First-principles data

[r²SCAN+rVV10] ZnSnO₃ (amorphous), reaction Sn-O + H2 → Sn-H + H-O of one molecule with one Sn-O bond, at one 1.96 Å bond picked for a low product, with the attacked Sn bonded to 5 O, and the leaving O to 1 Sn and 2 Zn at angles of 110° and 112° to the bond, with the molecule beside it, before it reacts (remark: a learned potential made the glass): Bader charge on the attacked Sn atom = 2.45 e, net Bader charge on the departing O = -1.24 e, Bader charge q of the attacking H from the incoming molecule = 0.03 e, QTAIM charge of the transferred H atom = -0.05 e